Computed values

4H-SiC in P63mc, As on Si's site next to S on C's site, 4H polytype, charge +1, C3v symmetry, atom: the defect's S, with 3 Si and 1 As as neighbours
functional: HSE06 at r2SCAN's lattice
Einstein frequency along the stiffest axis (all other atoms fixed): 425 cm^-1